Q: What does DFT-PBEsol give for Sr4BrCl7 in Pm?
A: The arithmetic mean of the Voigt and Reuss shear moduli is 10.50 GPa, the Young's modulus (Voigt–Reuss–Hill average) is 27.14 GPa, the highest phonon frequency at q = 0 for the cell used in the calculation is 210.6 cm⁻¹, the energy relative to the composition-weighted average of SrBr₂ and SrCl₂ in their Pnma forms is 4.645 meV/atom, the Poisson's ratio from the Hill-averaged bulk and shear moduli is 0.292 and the longitudinal wave velocity of the polycrystalline aggregate is 3.381 km s⁻¹.

Q: What does MACE-MPA-0 (machine-learned potential) give for CuLuOS in R3̄m, #166?
A: The atomic volume is 14.7 Å^3/atom.

Q: What does DFT (r2SCAN) give for GaInCdSe₂Te₂ in C2, #5 (under uniaxial strain of -1.2% in the [001] direction)?
A: The atomic volume is 31.4 Å^3/atom.

Task: estimate the LAK result for AgCsTe in P6₃/mmc, #194.
Answer: atomic volume 39.9 Å^3/atom

Task: estimate the DFT-PBEsol result for BiMgPbH in P4/nmm, #129 (constrained to the BaMgBiH lattice) (remark: without LO-TO splitting).
Answer: top zone-centre optical mode 562 cm⁻¹

Task: estimate the DFT (r2SCAN) result for Sr₄SiGeO₈ in F222, #22.
Answer: orientationally averaged electronic relative permittivity ε_r,∞ 2.977 and n_avg (long-wavelength limit, mean over directions) 1.725

When InTe (I4/mcm) is measured, the formation enthalpy is -17.2 kcal/mol, or -0.373 eV/atom (298 K).
Task: estimate the PBEsol+D3 result for InTe in P6̄m2, #187 (remark: doubtful: it includes the strain energy of another functional's geometry).
Answer: ΔH_f -0.28 eV atom⁻¹

Q: What does DFT (r2SCAN) give for TiVSiC₃ in P3m1, #156?
A: The atomic volume is 11.6 Å^3/atom.

Task: estimate the DFT (r2SCAN) result for Ba2InO3F in P4/nmm (-1% biaxial strain in the (001) plane).
Answer: atomic volume 17.2 Å^3/atom

Q: What does MS0 give for BaSrHfPtO6 in Cm?
A: The energy relative to the composition-weighted average of Sr₂HfPtO₆ and Ba₂HfPtO₆ in their C2/m forms is 9.965 meV/atom.

Task: estimate the DFT (r2SCAN) result for Rh₃Si in P4/mmm, #123 (remark: doubtful).
Answer: isotropically averaged Drude plasma energy 5.846 eV, in-plane Drude plasma frequency 6.213 eV, Drude plasma energy ħω_p along the c axis 5.034 eV, ⟨ρλ⟩ (orientational average) 7.962 10⁻¹⁶ Ω m², ρλ figure of merit for basal-plane transport 7.345 10⁻¹⁶ Ω m² and ρλ figure of merit for c-axis transport 9.570 10⁻¹⁶ Ω m²

Task: estimate the BEEF-vdW result for Si₃Ni₂ in I4/mmm, #139.
Answer: density of states within about 0.2 eV of the Fermi energy 0.410 states/eV per atom

Q: What does DFT (r2SCAN) give for MoN2 in P63/mmc (at 15 GPa)?
A: The unit cell dimension a is 2.867 Å, the c is 7.670 Å, the mass density is 7.542 g/cm^3, the average distance from each atom to its closest neighbor is 1.599 Å, the shortest N–X distance (X in the first shell) is 1.366 Å and the maximum distance from N to its first-shell neighbors is 1.366 Å.

Task: estimate the GFN1-xTB (tight binding) result for InAl5P6 in C222.
Answer: atomic volume 22.3 Å^3/atom

Q: What does GAM give for TaAgAl in Imma?
A: The ΔH_f is 0.12 eV atom⁻¹.

Q: What does DFT (r2SCAN) give for Ga₂Mn₂YC in P4/mmm, #123 (under uniaxial strain of -1% in the [100] direction)?
A: The lowest Γ-point phonon frequency excluding acoustic modes (imaginary reported as negative) is 142.6 cm⁻¹.

Task: estimate the r2SCAN+D3(BJ) result for Sn₃HfS₃Se₅ in P3m1, #156.
Answer: electron band mass 0.47 m₀

Q: What does DFT (r2SCAN) give for GaMn₂Cr in Fm3̄m, #225 (under biaxial strain of +1.2% in the (001) plane) (remark: doubtful: the run may have ended in a false, metastable or unconverged electronic or spin state)?
A: The lowest Γ-point phonon frequency excluding acoustic modes (imaginary reported as negative) is 156.5 cm⁻¹.

Task: estimate the DFT (r2SCAN) result for CdAgLiSiSe₃Te in P1, #1 (remark: doubtful).
Answer: directionally averaged hole effective mass (harmonic mean) 0.903 m₀

Q: What does BLYP give for CdKRbTe₂ in I4̄m2, #119 (remark: doubtful: it includes the strain energy of another functional's geometry)?
A: The ΔH_f is -0.78 eV atom⁻¹.

Task: estimate the hybrid DFT (HSE06) result for In3NP2 in Imm2.
Answer: computed E_g (direct) 0.267 eV

Measurements on unstrained GaN (P63mc) find a band gap of 3.39 eV (bulk).
Task: estimate the DD-PBE0 result for GaN in R3m, #160 (under biaxial strain of +0.8% in the (0001) plane).
Answer: computed VBM–CBM gap 3.08 eV

Q: What does TM give for MgHgCd₂S₄ in R3m, #160 (remark: doubtful: it includes the strain energy of another functional's geometry)?
A: The ΔH_f is -0.69 eV atom⁻¹.

Task: estimate the vdW-DF-C09 result for AsSeBr in P63mc.
Answer: atomic volume 25.9 Å^3/atom